Computed values

Compound  Symmetry  System  Method  Remark  Energy of substitution [eV]
LaNiO₃  R-3c  calcium-on-lanthanum substitution, 1 of 8 replaced  HSE06  doubtful: it includes the strain energy of another functional's geometry  3.40
tritin tetroxide  P2₁/c  gold-on-tin substitution (3-fold site), 1 of 12 replaced  r2SCAN+rVV10  -  4.27
Al₆CuNiPt₂  P3m1  germanium-on-aluminum substitution (next to 3 Cu and 3 Pt), 1 of 24 replaced  PBEsol  -  1.21
Cd₃Mg₂S₆Zn  P3m1  copper-on-cadmium substitution (site 1 of 3), 1 of 12 replaced  r2SCAN+rVV10  -  1.70
ordered Mg₀.₅Hg₀.₅Se  I-42d  silver-on-magnesium substitution, 1 of 10 replaced  PET-MAD-S 1.6 (machine-learned potential)  -  2.99
ytterbium nickel borocarbide  I4/mmm  phosphorus-on-carbon substitution, 1 of 5 replaced  r2SCAN+SOC  doubtful: it includes the strain energy of another functional's geometry  1.26
Ge₄Ni₇Pd  Pm  iridium-on-nickel substitution (site 2 of 7), 1 of 14 replaced  PBEsol  -  0.31
Ca3La3Pd4  C2  Pt substituting for Pd (site 1 of 3), 1 in 12  HSE06  doubtful: it includes the strain energy of another functional's geometry  -0.63
InAl2BP4  Amm2  Ge substituting for B, 1 in 4  r2SCAN+D3(BJ)-ATM  -  -0.77
CaO₆TeZn₂  R3  sulfur-on-oxygen substitution (site 1 of 2), 1 of 24 replaced  LDA  doubtful: it includes the strain energy of another functional's geometry  3.14
Fe2B  I4/mcm  Pt substituting for Fe, 1 in 16  OFR2  doubtful: it includes the strain energy of another functional's geometry  0.60
CoPt₇  Fm-3m  copper-on-cobalt substitution, 1 of 4 replaced  PET-OMat-S (machine-learned potential)  -  -0.38
ordered Ga₁.₅Al₀.₅Se₀.₅Te₂.₅  Cm  nitrogen-on-selenium substitution, 1 of 5 replaced  PBEsol  -  2.41
Pb₃S₂Sn₂Te₃  Cm  indium-on-tin substitution (next to 3 S and 3 Te), 1 of 6 replaced  vdW-DF-C09  doubtful: it includes the strain energy of another functional's geometry  0.40
C₂NaO₂  P2₁/c  calcium-on-sodium substitution, 1 of 8 replaced  AM05  doubtful: it includes the strain energy of another functional's geometry  -0.80
InIrO₄  P2₁/c  nitrogen-on-oxygen substitution (next to 2 In and 1 Ir), 1 of 16 replaced  PBEsol  -  3.39
L12 Pt₃Sn  -  beryllium-on-tin substitution, 1 of 8 replaced  HSE06  -  0.91
Hf₅Si₃  P6₃/mcm  gallium-on-silicon substitution, 1 of 12 replaced  HSE06  -  0.68
Co₁₂Mo₂TiW  P-6m2  tantalum-on-molybdenum substitution, 1 of 6 replaced  MACE-MPA-0 (machine-learned potential)  -  -0.71
BaCd2  Imma  La substituting for Ba, 1 in 8  HSE06  -  0.05
ordered Ga₀.₅Al₁.₅BAs₃  P3m1  tin-on-arsenic substitution (site 6 of 6), 1 of 18 replaced  AM05  doubtful: it includes the strain energy of another functional's geometry  1.86
rock-salt niobium carbide  -  sodium-on-niobium substitution, 1 of 16 replaced  r2SCAN+SOC  -  3.82
Ca₂Ge₃Pt  P6/mmm  gallium-on-germanium substitution, 1 of 12 replaced  HSE06  doubtful: it includes the strain energy of another functional's geometry  0.16
ordered Ga₀.₈₇₅Al₀.₁₂₅Sb  Amm2  germanium-on-gallium substitution (site 3 of 4), 1 of 14 replaced  r2SCAN+SOC  doubtful: it includes the strain energy of another functional's geometry  1.08
Ca4Bi2O  I4/mmm  N substituting for O, 1 in 5  PBEsol  -  4.08
BeTe  F-43m  Fe substituting for Be, 1 in 16  r2SCAN+rVV10  doubtful: the run may have ended in a false, metastable or unconverged electronic or spin state  1.63
monoclinic indium niobate  -  gallium-on-niobium substitution, 1 of 4 replaced  r²SCAN  -  7.99
Mo₅Ta₆W  C2/m  titanium-on-molybdenum substitution (site 3 of 3), 1 of 10 replaced  PBEsol  -  0.44
CaGaGeRh₃  P-6m2  copper-on-gallium substitution, 1 of 6 replaced  PBEsol  -  1.81
ordered W₀.₂₅Mo₀.₇₅SeTe  Pmm2  tantalum-on-molybdenum substitution (site 3 of 3), 1 of 6 replaced  HSE06  doubtful: it includes the strain energy of another functional's geometry  -0.16
ordered Sn₀.₁₈₇₅Si₀.₈₁₂₅  Pm  lead-on-tin substitution (site 2 of 3), 1 of 6 replaced  LDA  doubtful: it includes the strain energy of another functional's geometry  0.56
CaPt₄Si₂  P4₂/mnm  sodium-on-calcium substitution, 1 of 4 replaced  AM05  doubtful: it includes the strain energy of another functional's geometry  1.89